Task: estimate the RPBE on r2SCAN geometries result for cobalt substituting for scandium in ScAl (Pm-3m, No. 221) (rich limits set by the pure elements or spontaneous vacancies, ignoring other compounds) (remark: not checked against measurements; may not be converged with the cell's size).
Answer: solution energy of Co under Sc-rich conditions, relative to bulk Co 0.74 eV and solution energy of Co under Al-rich conditions, relative to bulk Co -0.13 eV

Q: What does HSE06 on r2SCAN geometries give for an In atom (neighbours O at 2.06, 2.11, 2.16, 2.17 and 2.33 Å; nearest metal Ga at 3.11 Å; 4.69 Å from the defect) at an O vacancy holding one H (charge 0; as H on metal; the missing O was bonded to 2 Ga and 2 Zn; nearest metals Zn at 2.0 Å, Zn at 2.1 Å, Ga at 2.1 Å, Ga at 2.3 Å and Zn at 3.1 Å) in amorphous 1:3:6 indium-gallium-zinc oxide (remark: not checked against measurements; a learned potential made the glass; this method's Ga and In couplings were 30 to 70% too small in two measured radicals; the isotropic part lacks core polarization; this form is never the stable one in HSE06)?
A: The ¹¹⁵In isotropic hyperfine coupling constant is 101 MHz, the smallest-magnitude principal value of the ¹¹⁵In hyperfine tensor is 97.0 MHz, the intermediate-magnitude principal value of the ¹¹⁵In hyperfine tensor is 97.0 MHz and the largest-magnitude principal value of the ¹¹⁵In hyperfine tensor is 109 MHz.

Task: estimate the r2SCAN+rVV10 result for the etch step (*O)3Si(NH2) + H2O(g) → (*O)2Si(NH2)(OH) + *OH (H2O breaking the Si-O back bond) on α-cristobalite SiO2(101) with 4.9 NH2 per nm² (1.63 nm² cell) (remark: the surface is metastable, as it has a lower form).
Answer: E_HOMO (slab, before reaction, vs. vacuum) -5.93 eV, pre-reaction lowest unoccupied energy level of the slab with respect to vacuum -0.49 eV and μ⊥(TS) − μ⊥(initial surface) per cell, positive toward the vacuum -0.04 e Å

Q: What does r2SCAN+rVV10 give for a C atom (in a molecule with no bond to the surface; bonded to 3 H and C; one of 2 alike) of intact adsorbed tricarbonyl(2,3-dimethylbutadiene)ruthenium on hydroxylated α-Al2O3(0001), with 15.3 bridging OH per nm² (coverage 0.73 per nm²)?
A: The smallest bonded C–H distance is 1.09 Å, the longest C–H bond length is 1.10 Å, the bond distance R(C–C) is 1.50 Å and the height h above the top non-H atom of the adsorbate-free slab is 3.2 Å.

Task: estimate the LAK on r2SCAN geometries result for a Zn atom (bonded to 4 O; 3.93 Å from the defect) at interstitial H (charge -1; as H on metal; nearest metals Zn at 1.7 Å, In at 2.0 Å, Zn at 2.7 Å, In at 2.8 Å and Zn at 2.9 Å) in amorphous In-Zn oxide (In:Zn = 1:2) (remark: such values missed their lab check; a learned potential made the glass; usually not the lowest form at this charge; includes a lasting rearrangement of the glass).
Answer: ⁶⁷Zn quadrupole coupling C_Q (eQV_zz/h) 19.8 MHz

Q: What does RPBE on r2SCAN+rVV10 geometries give for a ferroelectric o-phase (Pca21) HfO2 (111) layer between two grounded Ru (0001) contacts (6 cation planes thick, hcp Ru strained to fit the film, abrupt single-domain model, polarization counted from cubic fluorite, polarized from bottom to top, with one O vacancy just under cation plane 6 from the bottom (by its place in the cubic fluorite), on a site that is fourfold in the bulk, one per 45 Å², neutral cell) (remark: not checked against measurements; the vacancy moved to another sort of site, and these values are for that one)?
A: The vacancy creation energy referred to O2 at 0 K, with no correction is 3.53 eV.

Task: estimate the r2SCAN-D4/SMD//B3LYP-D4 result for the cleavage of the Si–O bond of Si(OH)2F-OH by F⁻ in water (3 further explicit waters, etchant at 1 mol/L, associative path) (remark: this method missed its lab check).
Answer: common logarithm of the transition-state theory (TST) rate per bond per second in 1 molar etchant at 25 °C 1.1

Q: What does r2SCAN+rVV10 give for a shorted capacitor of wurtzite Al0.67Sc0.33N (0001) between Mo(110) electrodes (8 cation planes thick, ordered alloy with zigzag chains of the rarer cation, bcc Mo strained to fit the film, abrupt single-domain model, with Ta in place of the metal of the electrode's first plane at its top interface, polarized away from the top interface) (remark: not checked against measurements)?
A: The shift of the top interface's electron barrier from the unmodified interface's is -0.31 eV.

Q: What does RPBE//r2SCAN+rVV10 give for the reaction O-H* + O-AlMe(OiPr)* → (O)2Al(OiPr)* + CH4 (later ligand exchange; following O-H* + AlMe2(OiPr) → O-AlMe(OiPr)* + CH4; the grafted Al is bonded to two O of the surface) on amorphous InGaZnO4 surface with an OH density of 6.9 nm⁻² (1.16 nm² cell) (remark: r2SCAN+rVV10 missed its lab check on barriers; one patch of a glass that a learned potential made; the ligand first passes to the surface, so it's no direct exchange)?
A: The reverse activation energy, taken as the largest rise from a minimum to a saddle point is 1.81 eV.

Q: What does RPBE on rescaled PBEsol geometries give for the loosely packed step along the [11-2] direction on the (111) facet of nickel disilicide (fluorite structure, unreconstructed, terrace ending in a whole Si-Ni-Si layer, one layer high, from the vicinal (375) surface with terraces 9.5 Å wide, third lowest-energy edge termination in PBEsol at midway chemical potentials, whose least coordinated atom is Ni with 4 neighbours, with 1 fewer Si atom per period than the crystal and its terraces would have) (remark: rough, as it depends on the slab's thickness; such dipoles came out smaller than the few measured ones)?
A: The electric dipole moment of one repeat length of step (positive for work function change ΔΦ < 0) is 0.061 D.

Q: What does HSE06 on r2SCAN geometries give for an O atom (bonded to 1 In and 2 Ga; 3.18 Å from the defect) at an O vacancy (charge +2; the missing O was bonded to 3 In and 1 Ga; nearest metals In at 2.4 Å, In at 2.5 Å, In at 2.5 Å, Ga at 2.5 Å and Ga at 3.2 Å) in amorphous In-Ga-Zn oxide (In:Ga:Zn = 1:4:1) (remark: such values missed their lab check; a learned potential made the glass; includes a lasting rearrangement of the glass)?
A: The oxygen-17 quadrupolar coupling C_Q is 3.95 MHz.

Task: estimate the r²SCAN result for cerium substituting for yttrium in YAG (YAG) (Ia-3d, No. 230) (remark: the spin is unsure).
Answer: no. of unpaired e⁻ (charge +1) 0.0, no. of unpaired e⁻ (charge 0) 1, no. of unpaired e⁻ (charge -1) 2, on-site magnetic moment of Ce in the 0 charge state, integrated over the PAW sphere 0.94 μ_B and on-site magnetic moment of Ce in the -1 charge state, integrated over the PAW sphere 1.06 μ_B

Task: estimate the LAK on r2SCAN geometries result for a Zn atom (bonded to 4 O; 2.73 Å from the defect) at an O vacancy holding one H (charge -1; as H on metal; the missing O was bonded to 2 In and 1 Zn; nearest metals Zn at 1.9 Å, In at 2.1 Å, In at 2.2 Å, Zn at 2.6 Å and Zn at 2.9 Å) in amorphous In-Zn oxide (In:Zn = 1:3) (remark: such values missed their lab check; a learned potential made the glass; it may ionize in a larger cell; metals trap two of the electrons, and in HSE06 such forms are almost never as stable as charge +1).
Answer: ⁶⁷Zn quadrupole coupling C_Q (eQV_zz/h) -24.3 MHz

Task: estimate the r2SCAN+rVV10//rev-vdW-DF2 result for W(CH3)Br4(ads) on W(110) (remark: the same calculation in rev-vdW-DF2 missed its lab check; some starts fell apart, so it may be short-lived).
Answer: formation energy (reference phases: W(s), HBr(g), CH4(g), H2(g)) -5.86 eV

Task: estimate the r2SCAN+rVV10 result for a 4-atom Zn cluster on bare NiAl(110) (lowest heaped or upright form).
Answer: shortest Zn-Zn distance in the cluster 2.42 Å, d_min to surface Ni 2.33 Å, sum of the Bader charges of the cluster atoms 0.08 e, net spin magnetization of the cluster by Hirshfeld partitioning 0.0 μ_B and energy to detach the cluster from the support with its shape held frozen (positive if bound) 5.40 eV

Q: What does LAK ΔSCF on r2SCAN geometries give for a Ga atom (neighbours O at 1.85, 1.86, 2.04 and 2.12 Å; H at 1.67 Å; nearest metal Ga at 3.10 Å; 1.67 Å from the defect) at an O vacancy holding two H (charge +2; as one H on metal and a hydroxyl; the missing O was bonded to 2 In and 2 Ga; nearest metals Ga at 2.0 Å, In at 2.3 Å, Ga at 2.3 Å, In at 3.0 Å and In at 3.3 Å) in a-In-Ga-O (cation ratio In:Ga = 1:1) (remark: not checked against measurements; a learned potential made the glass; without the cell's charged background, about 0.2 eV higher per unit of positive charge)?
A: The core-electron binding energy shift ΔCEBE of Ga 2p from the Ga mean in the defect-free film is 0.19 eV.